Simulation summary

| Compound | System | Theory | Substitution energy [eV] |
|---|---|---|---|
| pyrochlore calcium pyroniobate | calcium-site potassium (K_Ca), 1 in 8 | HSE06 | 5.02 |